Calculated properties

Calculations on an antiparallel bilayer of H-WTe2 on HfS2 in AbC BaB stacking (stacking notation starts at the bottom, capitals mark anions, common in-plane lattice imposed on the layers) with HSE06 on r²SCAN+rVV10 geometries (remark: not checked against measurements; rough, as the gap is nearly or fully closed) yield a VBM energy at K with the top-side vacuum level set to zero of -5.039 eV, a layer 1 contribution to the VBM (layers counted from the bottom) of 0.00 %, a layer 2 contribution to the VBM (layers counted from the bottom) of 100 %, an E$_{CBM}$(M) − E$_{vac}$ (top side) of -5.014 eV, a CBM weight on layer 1 from the bottom of 100 % and a CBM weight on layer 2 from the bottom of 0.00 %.
With HSE, we obtain for Cl substituting for C next to antisite C on the Si sublattice in 4H-SiC (4H polytype, charge 0, spin 1/2, on the hexagonal site of C and the quasi-cubic site of Si, about Cs symmetry, nucleus: Cl with 3 Si at 2.18 to 2.51 Å, part of the defect, 2.51 Å from the atom with the most spin) (remark: the isotropic part lacks core polarization; in a test radical the isotropic part was over 25% off the all-electron value) a Fermi contact term for ³⁵Cl of 34.8 MHz and a b(³⁵Cl) (with A∥ = a + 2b) of 2.67 MHz.
With PBEsol ΔSCF on r²SCAN+rVV10 geometries, we obtain for a surface O atom (bonded to 2 Hf, and to B of the adsorbate; 0.3 Å below the adsorbate-free surface's top heavy atom) beside intact adsorbed BF3 on aminated monoclinic HfO2(001), with 3.8 bridging NH2 and 3.8 bridging OH per nm² (coverage 0.95 per nm²) (remark: its lab check passed, but had no case like this; the surface is metastable, as it has a lower form) an O 1s core-level binding energy (CLBE, from the surface's pre-adsorption vacuum level, aligned to one measured peak) of 535.78 eV and an O 1s relative binding energy (substrate line set to zero) of 0.96 eV.
With rev-vdW-DF2, we obtain for the band of the symmetric C-H stretch of CH3 bonded to Si (one mode per cell) at the reacting site after the step SiMe3(NMe2) → SiMe3* + NMe2* on clean Mo(110) (1.1 nm² surface cell) (remark: the product may have lower forms) a bond length averaged over the stretching bonds of 1.104 Å.
Calculations on the band of the O-H stretch of hydrogen-bonded OH bonded to In and Zr (one mode per cell) at the reacting site before the step O-ZrCl3* + H2O → O-ZrCl2(OH)* + HCl (earlier: ZrCl4 binds at O-H and loses Cl as HCl) on OH-terminated amorphous InGaZnO$_{4}$ (6.9 OH nm⁻²) (1.2 nm² surface cell) with r²SCAN+rVV10 (remark: one small patch, and a learned potential made the glass; other bonds also changed, which the equation doesn't show) yield a bond length averaged over the stretching bonds of 1.031 Å, a k$_{∥}$ (Cartesian, interatomic, along the bond) of 22.4 eV/Å² and a H···O hydrogen-bond length of 1.50 Å.
Calculations on SiH$_{4}$* → SiH$_{3}$* + H* on Rh(111) precovered with 1.3 hfac nm⁻² (1.57 nm² cell, hfac: hexafluoroacetylacetonate) with rev-vdW-DF2 (remark: this method missed its lab check on clean surfaces' barriers; no saddle, as the path falls straight to the products; further bonds break past the saddle) yield an energy of the highest point on the proposed reaction path with respect to the isolated adsorbed products of 2.76 eV and a peak energy of the proposed reaction pathway with respect to the gaseous reactant of -0.14 eV.
Calculations on Al(C$_{2}$H$_{5}$)I* dissociating to Al(C$_{2}$H$_{5}$)* + I* on Al/Cu-terminated η2-CuAl(001) (b < c < a) with harmonic transition-state theory on RPBE//rev-vdW-DF2 (remark: the saddle has no imaginary mode on a rigid slab) yield a decadic logarithm of the forward rate coefficient in s⁻¹ at 200 °C of 9.9, a decadic logarithm of the forward rate coefficient in s⁻¹ at 300 °C of 10.3, a decadic logarithm of the forward rate coefficient in s⁻¹ at 400 °C of 10.6 and a log10(k$_{rev}$/s⁻¹) at 300 °C, per site at unit coverages of 8.9.
With r²SCAN+rVV10, we obtain for an O atom (in C4H13N2O3Si; bonded to O and Si) of the adsorbed product of the step O-SiH(NMe2)2* + O3 → O-Si(NMe2)2(OOOH)* (earlier: SiH(NMe2)3 binds at O-H and loses NMe2 as HNMe2) on hydroxylated α-cristobalite SiO$_{2}$(101) (single silanols, 4.9 OH/nm²) (at a coverage of 0.61/nm²) (remark: the product may have lower forms) a bond length d(O-O) of 1.47 Å, an oxygen–silicon bond length of 1.67 Å and a Δz above the uppermost heavy atom of the adsorbate-free surface of 2.5 Å.
Calculations on a C atom (in C4H10O2Sb; bonded to 2 H, O and C; one of 2 alike) of the adsorbed product of the step N-H* + Sb(OEt)3 → N-Sb(OEt)2* + EtOH on NH$_{2}$/NH-terminated β-Si$_{3}$N$_{4}$(0001) with 6.0 NH$_{2}$ nm⁻² and 6.0 NH nm⁻² (at a coverage of 0.67/nm²) with r²SCAN on r²SCAN+rVV10 geometries (remark: the product may have lower forms; less sure, as electrons probably drifted into a level that the hole pulls down) yield a Bader charge of C with the core hole (hole charge included) of -0.59 e and a core-hole-induced increase in the adsorbate's Bader electron count (overestimates CT) of 0.11.
With r²SCAN, we obtain for cleavage on the (10-10) plane of Pd2Si in P-62m (Fe2P-type structure, cut between atomic planes 1.49 Å apart, with Pd and Si outermost on one side and Pd on the other) a traction at a rigid opening displacement of 0.15 Å of 13.4 GPa, a traction at a rigid opening displacement of 0.3 Å of 20.7 GPa, a traction at a rigid opening displacement of 0.45 Å of 23.9 GPa, a traction at a rigid opening displacement of 0.6 Å of 24.5 GPa, a traction at a rigid opening displacement of 0.8 Å of 22.9 GPa and a traction at a rigid opening displacement of 1.05 Å of 19.4 GPa.
With CCSD(T) with measured sublimation enthalpies and rev-vdW-DF2's formation energy of the solid, we obtain for the reaction PtF6(g) + 3 SiH3CH3(g) → PtSi(s) + 2 SiF3CH3(g) + 9/2 H2(g) + CH3(g) a ΔH(298 K) of reaction of -19.71 eV.
With optB86b-vdW on r²SCAN geometries, we obtain for Si diffusion by exchange with a vacancy in Mo$_{3}$Al in Pm$\bar{3}$n (from substitutional Si on the Mo sublattice plus an Mo vacancy, the most stable pair having Si on an Al site) (remark: the same calculation in r2SCAN missed its lab check; an upper bound) a Q at fixed vacancy concentration of 1.54 eV.
With r²SCAN+rVV10, we obtain for the band of the C-C stretch of CH3 bonded to C (mixed with the N-C stretch of CH2 bonded to C and N; Si-N stretch of N bonded to two C and Si; the lower in wavenumber of 2 such; one mode per cell) at the reacting site after the step Si-H* + Hf(NEtMe)4 → Si-NEtMe* + HfH(NEtMe)3 on H-terminated Si(100)-(2×1) (one H per dimer atom) (1.2 nm² surface cell) (remark: not checked against measurements; the product may have lower forms) an I$_{IR}$ per cell (E ⊥ surface) of 14 km/mol.
Calculations on a single Ir-for-W substitution 3.1 Å under the terminating Si plane of tetragonal WSi$_{2}$(112) with rev-vdW-DF2 yield a height of Ir relative to the top atomic plane of the clean surface of -3.22 Å, a distance of Ir from the ideal lattice position of 0.08 Å, a nearest Ir–Si separation of 2.56 Å, a Bader charge of the iridium atom of -1.18 e and a maximum host-atom displacement of 0.18 Å.
Calculations on the reaction CH2N* → CH2* + N* on Al-terminated D023-ZrAl3(110) with harmonic transition-state theory on RPBE//rev-vdW-DF2 yield a decadic logarithm of the forward rate coefficient in s⁻¹ at 200 °C of -0.7, a decadic logarithm of the forward rate coefficient in s⁻¹ at 300 °C of 1.8, a decadic logarithm of the forward rate coefficient in s⁻¹ at 400 °C of 3.5 and a log10(k$_{rev}$/s⁻¹) at 300 °C, per site at unit coverages of -4.8.
Calculations on the perovskite polymorph of GdScO$_{3}$ ((110)-oriented film under +2% biaxial strain, Pnma phase, pseudocubic axes with a ≤ b) with GGA-PBEsol (remark: not checked against measurements) yield a unit-cell dimension a of 3.920 Å, a cell length b of 3.920 Å, a length of lattice vector c of 4.018 Å, a V$_{f}$.u. of 61.66 Å³, an average bond angle at the anions bridging octahedra of 141.0 ° and a largest cell-angle deviation Δθ$_{max}$ from 90° of 2.9 °.
Calculations on the reaction Zr(CO)* + 4 F* → ZrF4(CO)(g) at the added Zr atom (originally bonded to 6 F) on β-ZrF$_{4}$(100) slab with one ZrF$_{4}$ unit added (1.54 nm² supercell) with r²SCAN+rVV10 (remark: not checked against measurements) yield an E$_{des}$(etch product) of 2.21 eV.
Calculations on the TS of the ligand exchange Ti(CH$_{3}$)Cl$_{3}$(g) + SiH$_{2}$Cl$_{2}$(g) → TiH(CH$_{3}$)Cl$_{2}$(g) + SiHCl$_{3}$(g) (on the singlet potential energy surface) with ωB97X-D3(BJ) yield a length of the forming Si–Cl bond of 2.10 Å and a Mayer's bond order for the nascent silicon-chlorine bond of 0.97.
Calculations on Zn substituting for Al next to Zn substituting for Al in alpha-Al$_{2}$O$_{3}$ (most favourable atomic arrangement for each defect charge) with DD-r²SCAN (remark: the supercell may bias an open shell's anisotropy; not checked against measurements) yield a strain derivative of the defect formation energy, dE_f/dε, for biaxial tension in the (001) plane, q = -1, E$_{F}$ at the VBM of -411 meV/%, a strain derivative of the defect formation energy for uniaxial stress along [100] (tensile strain positive), charge state -1, E$_{F}$ at the VBM, minimum over defect orientations of -165 meV/% and a max. dE_f/dε over orientations (uniaxial stress ∥ [100], tensile ε > 0, q = -1, E$_{F}$ = E$_{VBM}$) of -130 meV/%.
With transition-state theory on PBEsol with r²SCAN+rVV10's prefactor, we obtain for a lone Zn adatom at a step of Cu(100) whose edge runs along a close-packed row (remark: the same calculation in r2SCAN+rVV10 missed its lab check on barriers) a rate constant k(25 °C) per path for terrace hops of 430000 s⁻¹, a rate constant k(100 °C) per path for terrace hops of 1.1e+07 s⁻¹, a rate constant k(250 °C) per path for terrace hops of 4.3e+08 s⁻¹ and a rate constant k(400 °C) per path for terrace hops of 3.3e+09 s⁻¹.
With r²SCAN with HSE06 band edges, we obtain for Ru substituting for Dy in Dy$_{2}$O$_{3}$ in Ia$\bar{3}$ (Wyckoff 8a site, 6-fold coordinated by O, mean neighbour distance 2.28 Å) a ZPL position for hole capture by a center of charge 0 of 3.04 eV, an E$_{rel}$ (h⁺ capture at q = 0) of 0.81 eV, an average vibrational quantum for hole capture by a center of charge 0 of 62 meV, a Huang–Rhys factor (lower bound) for hole capture in the 0 charge state of 13.0, a classical barrier ΔE$_{b}$ for non-radiative hole capture in the 0 charge state of 1.53 eV and a spectral width of the emission at T = 300 K (h⁺ capture, initial q = 0) of 0.58 eV.
With transition-state theory on rev-vdW-DF2//r²SCAN+rVV10, we obtain for the reaction N2H4(g) + CH3* → N2H3* + CH4(g) (exchange with a surface group; the molecule's H atom bonds to the surface group's C atom, and the rest of the molecule stays on the surface) at a surface Ga atom on otherwise clean GaN(10$\bar{1}$0) surface (neighbouring N atom carrying H, lateral cell area 1.32 nm²) (remark: not checked against measurements) a base-10 logarithm of the per-site rate (s⁻¹, per free site) of barrier crossing from the gas at 1 Torr and 700 °C of 1.7, a base-10 logarithm of the per-site rate (s⁻¹, per free site) of barrier crossing from the gas at 1 Torr and 900 °C of 1.7, a base-10 logarithm of the per-site rate (s⁻¹, per free site) of barrier crossing from the gas at 1 Torr and 1100 °C of 1.8, a log10 k (s⁻¹) for barrier crossing from the adsorbed state, 700 °C of 3.8, a log10 k (s⁻¹) for barrier crossing from the adsorbed state, 900 °C of 5.5 and a log10 k (s⁻¹) for barrier crossing from the adsorbed state, 1100 °C of 6.7.
With HSE06-D3(BJ)//r²SCAN+rVV10, we obtain for the reaction Sn(NH3)2* + 4 F* → Sn vacancy + SnF4(NH3)2(g) at a top Sn atom (originally bonded to 5 O and 1 F) on fluorine-terminated rutile SnO$_{2}$(110) at 9.3 F nm⁻² (1.29 nm² supercell) (remark: not checked against measurements; a state may be metastable; sensitive to the slab's thickness) an E$_{des}$(etch product) of 3.81 eV.
Calculations on a N vacancy defect next to Ge substituting for Al in wurtzite AlN (total magnetization (μB): 1 for q = -1, 0 for q = -2, metastable minimum for q = -1) with HISS (remark: one charge is never the lowest (negative U); such values missed their lab check) yield an emission linewidth at 0 K for electron capture by the -1 charge state of 0.50 eV and a spectral width of the emission at T = 0 K (h⁺ capture, initial q = -2) of 0.47 eV.